Calculated properties

| formula | symmetry | system | method | remark | average DOS within approximately ±0.4 eV of the Fermi level [states/eV per atom] |
|---|---|---|---|---|---|
| Nb5Te4 | I4/m, no. 87 | substitutional Al impurity at the Nb site (7-fold site), 6.67% Al substitution | r2SCAN+SOC | doubtful: the cells may differ in a second way, such as a distortion that only some of them made, so their differences needn't come from the stated change | 0.504 |
| ZrTaSi | P4/nmm, no. 129 | neutral Zr vacancy defect, 24-site supercell | rev-vdW-DF2 | - | 0.598 |
| Rh2In2Sn | P4/mbm, no. 127 | - | r2SCAN meta-GGA | - | 0.419 |
| SrCa2YSe4 | P2/m, no. 10 | - | HSEsol | - | 0.243 |
| In5GaS8 | I-4, no. 82 | neutral S vacancy defect (next to 4 In), 28-site supercell | MVS | - | 0.177 |
| PtPdAgAl | P4mm, no. 99 | substitutional Cd impurity at the Al site, sublattice concentration 1/8 | r2SCAN+SOC | - | 0.259 |
| VCd3Ga3 | R-3m, no. 166 | - | r2SCAN+SOC | - | 0.386 |
| MAX-phase Nb2GaC | - | substitutional Au impurity at the Nb site, sublattice concentration 1/16 | HISS | - | 0.302 |